C10H8BCl2N2 [P-1, No. 2]
functional: r²SCAN+rVV10
⟨q_Bader⟩(C): 0.17 e
⟨q_Bader⟩(H): 0.09 e
⟨q_Bader⟩(B): 2.17 e
⟨q_Bader⟩(N): -1.57 e
⟨q_Bader⟩(Cl): -0.72 e

V12GaSi3 [Pmmm]
functional: r²SCAN
nearest-neighbour V–V distance: 2.28 Å
distance between the nearest vanadium and silicon atoms: 2.60 Å
distance between the nearest vanadium and gallium atoms: 2.63 Å

ScCu2Al3 [P6/mmm, No. 191]
functional: r²SCAN
G-modulus: 81.6 GPa
E-modulus: 197 GPa
Poisson's coefficient ν: 0.21
calculated density: 4.50 g/cm3
bulk modulus: 111 GPa
universal anisotropy: 0.03

C14H16O2Pd [C2221, No. 20]
functional: r²SCAN+rVV10
average electron effective mass: 7.70 m_0